Simulation summary

compound; space group; system; theory; remark; work function Φ [eV]
PdAu4Ag3; -; (100) film, about 10 Å thick ({110} on the underlying tetragonal axes), with Cd for the outermost Ag; HISS; -; 4.50
MoZrSe4; -; arsenic at the selenium position (next to 2 Mo and 1 Zr) in a sheet, 1/24 substitution; DFT-PBEsol; doubtful: a missing or small moment may come from starting with too little spin, or none; 5.34
(10-10) Al3MnZr3Si2 surface; No. 189; 22.7 Å thin film; DFT-PBEsol; -; 3.69
In3Ir2; -; film with its surfaces parallel to the (0001) planes, approximately 11 Å thick, with Zn on the outermost In sites; DFT-r2SCAN; -; 4.37
(100) PdRhLaSbAs surface; No. 129; 4.5 Å thin film; r2SCAN+SOC; -; 3.84
(100) AgMgBaGe2 surface; No. 119; 4.5 Å thin film; DFT-PBEsol; -; 2.93
(0001) Sn4AgNi2 surface; No. 166; 8.8 Å thin film; BEEF-vdW; -; 4.35
(11-20) AuLaSi surface; No. 187; 10.8 Å thin film; DFT-PBEsol; -; 3.79
(100) NiRh2Ta surface; No. 139; 3.9 Å thin film; DFT-r2SCAN; -; 4.64
(110) Al4CuCo3 surface; No. 10; 4.6 Å thin film; r2SCAN+rVV10; -; 4.64
(100) Pd4PtTa2 surface; No. 12; 13.3 Å thin film; DFT (LDA); -; 4.54
Au2Al; Pnma; (100) surface, 6.8 Å film; DFT-PBEsol; -; 4.67
(110) AgPd2Zr surface; No. 123; 7.3 Å thin film; vdW-DF-cx; -; 4.18
NpI3 (neptunium(III) iodide); No. 176; (0001)-oriented surface, 6.8 Å thin film; DFT-PBEsol; "not the ground state; doubtful"; 4.79
(110) In2Ir surface; No. 225; 11.2 Å thin film; DFT (LDA); -; 4.65
InAuZr; -; film with its surfaces parallel to the (10-10) planes, thickness: approx. 12 Å, indexing: ordered cell; optB88-vdW; -; 4.28
(100) InZnZr2 surface; No. 139; 6.5 Å thin film; BEEF-vdW; -; 3.88
(001) Ru6Ti5Sb surface; No. 71; 6.5 Å thin film; DFT-r2SCAN; -; 4.70
(101) Ga4Rh5Ti surface; No. 123; 11.5 Å thin film; r2SCAN+D3(BJ)-ATM; -; 4.22
Mg2Rh; -; (110) film, about 11 Å thick; DFT-r2SCAN; -; 4.07
(100) ScYSb surface; No. 129; 6.4 Å thin film; DFT-PBEsol; -; 3.48
BaIrPdO6; P312; (11-20) surface, 7.8 Å film; DFT-PBEsol; doubtful; 5.83
CuSr; -; film with its surfaces parallel to the (11-20) planes, approximately 8 Å thick, with Au on the outermost Cu sites; optB88-vdW; -; 3.20
Ir3Ni; I4/mmm; (100) surface, 7.5 Å film; DFT-r2SCAN; -; 5.47
SrCa2Ir; Cmcm; (001) surface, 9.2 Å film; DFT-r2SCAN; -; 2.83
(101) YLa4Mg5 surface; No. 123; 11.4 Å thin film; DFT-r2SCAN; -; 2.96
Sn4CdSe5; -; film with its surfaces parallel to the (001) planes, around 15 Å thick, {100} surface in the parent cubic setting; DFT-PBEsol; -; 4.26
SnWS4; No. 59; atomically thin sheet, 1 ML; DFT (LDA); -; 6.04
Zn6CuZr2; -; film with its surfaces parallel to the (0001) planes, ≈11-Å-thick layer with the outermost Zn substituted by Ag, indices in the ordered crystal's lattice basis; DFT-r2SCAN; -; 4.37
(110) AlNi2Nb surface; No. 123; 17.6 Å thin film; MVS; -; 4.41
(0001) Mo4Ta3 surface; No. 166; 19.5 Å thin film; DFT-r2SCAN; -; 3.90
(001) Sn3AsTe2 surface; No. 12; 13.1 Å thin film; r2SCAN+rVV10; -; 4.73